According to r2SCAN, ThMgSbN (space group P6₃mc) has an atomic volume of 22.7 Å³/atom.
According to r2SCAN, Mn₅Ge₄O₁₈ (space group C2/m) has a density of 4.44 g/cm³, a decomposition energy ΔE_d (compound minus competing phases) of 48 meV per atom and a cohesive energy per atom of 4.94 eV per atom.
According to r2SCAN, a (130)-oriented surface of Ta₃ZnN (space group Cmcm) (remark: on (130), next to Ta) has a ΔE‡_diss(H₂O*, r²SCAN) of 0.33 eV, an energy of dissociatively adsorbed H₂O with adjacent fragments, using the r²SCAN functional of -2.38 eV and a r²SCAN transition state energy for dissociative chemisorption of H₂O of -0.48 eV.
According to r2SCAN, the (0001) surface of LiZrTiTaC2S2 (space group P63mc) has a surface formation energy of 0.76 J/m2.
At the r²SCAN+rVV10 level, La₂Po₂O₇ (space group Fd-3m) shows a formation energy per atom of -2.37 eV per atom.
At the HSE06 level, LaTaO₄ (space group C2/c) shows a calculated bandgap of 5.65 eV.
According to r2SCAN, a (203)-oriented surface of Y₂GaHf₃N₃ (space group C2/m) has a surface formation energy of 1.91 J/m2.
According to r²SCAN+rVV10, Cs₂Ga₇Te (space group R-3m) has a B_0 of 25 GPa.
According to RPBE, a (210)-oriented surface of CoB (space group Pnma) has an adsorption energy of intact NH₃ (RPBE) of -0.66 eV.
According to r2SCAN, RuPSe (space group P2₁/c) has a B_0 of 158 GPa.
According to r2SCAN, Ni₂ZnSn₂ (space group P-3m1) has an atomic volume of 16.3 Å³/atom.
At the r²SCAN+rVV10 level, Rb2PrTe2Br (space group P-3m1) shows an electron effective mass of 0.69 m0.